DFT results

We ran PET-OMat-S (machine-learned potential) on tetragonal In3NAs2 (No. 119) and found that its average volume per atom is 24.4 Å^3/atom. We ran DFT (PBEsol) on B2 RhAl (Pm-3m) and found that its mean Fermi velocity ⟨vF⟩ is 5.092 10⁵ m/s, its Hill-averaged shear modulus GH is 100.1 GPa, its E_VRH is 259.5 GPa, its c11 is 314.5 GPa, its c12 is 161.7 GPa and its c44 is 119.8 GPa.